First-principles data

Zr on Hf's site next to interstitial O in monoclinic HfO2 in P21/c (charge +1, spin 1/2, about C1 symmetry) was studied in r²SCAN on HSE06 geometries (remark: this charge is never the stable one), where its total spin population on the Hf atoms equals -0.01 electrons, its total spin population on the O atoms equals 1.02 electrons and its total spin population on the Zr atoms equals -0.01 electrons.